Calculated properties

GGA-PBEsol gives ZrTa2Si2 (P4/mbm) a mean density of states in a window of roughly ±0.2 eV centred on EF of 0.246 states/eV per atom, a Voigt–Reuss–Hill shear modulus of 123.5 GPa, a VRH-averaged elastic modulus E of 305.6 GPa, an elastic stiffness constant C11 of 377.0 GPa, an elastic stiffness constant C12 of 87.84 GPa and an elastic stiffness constant C13 of 127.4 GPa.

r2SCAN+D3(BJ)-ATM gives the (100) surface of alpha-V2O5 (Pmmn) (5.3 Å film) a CBM depth below vacuum of 5.84 eV. When V2O5 (Pmmn) is measured, the electron affinity is 6.46 eV.

r²SCAN predicts that Au_Ag (next to 5 Ag and 7 Pt) in monoclinic Pt-Ag compound Pt7Ag5 (P2/m) (1 of 10 replaced) has a substitution energy of -0.05 eV.

HSE06 gives Ca_Ti in C15 TiCr2 (1 of 8 replaced) a mean density of states in a window of roughly ±0.4 eV centred on EF of 0.612 states/eV per atom.

PET-MAD-S 1.6 (machine-learned potential) gives Se_i⁰ in hexagonal ordered WSe1.5Te0.5 (P-6m2) (supercell size: 48 atoms, reference: pure elements) (remark: doubtful: it includes the strain energy of another functional's geometry) an E_form of 1.70 eV.

r2SCAN+D3(BJ) predicts that a (110) slab of tetragonal zirconium selenide (Zr3Se) (I-4) (t_film = 7.8 Å) has a workfunction of 3.23 eV.

SOGGA predicts that a (001) slab of B1 cadmium monoxide (t_film = 21.2 Å) has a mean density of states in a window of roughly ±0.2 eV centred on EF of 0.230 states/eV per atom.

PET-OMat-S (machine-learned potential) gives tetragonal Mo-Pt-Pd-Ni compound MoPtPdNi (P4mm) a lowest zone-center optical phonon frequency (negative if imaginary) of 96.39 cm^-1.

r2SCAN+rVV10 gives P_O (site 7 of 7) in triclinic CsHS2O7 (P-1) (1 of 28 replaced) a total magnetic moment per cell of 1 μ_B and a maximum site-projected spin moment of 0.443 μ_B.

HSE06 gives a (111) slab of cubic Au-Ag-In compound AuAg3In8 (Pm-3m) (t_film = 7.6 Å) a workfunction of 3.88 eV.

r²SCAN gives the (101) surface of Sc4ZrNi5 (P4/mmm) (9.2 Å film) a mean density of states in a window of roughly ±0.2 eV centred on EF of 0.765 states/eV per atom.

GGA-PBEsol predicts that triclinic palladium bismuth manganese oxide (Pd3Bi2MnO8) (P-1) has a mean density of states in a window of roughly ±0.4 eV centred on EF of 0.219 states/eV per atom, a spin polarization ratio near the Fermi energy of -36.72 % and a maximum site-projected spin moment of 2.372 μ_B.